With PET-OMat-S (machine-learned potential), we obtain for CaNi4O8 [No. 166] a volume of 12.1 Å³ per atom.
Calculations on Co4Ta5W [No. 123] with HISS yield a calculated band gap of 0.00 eV.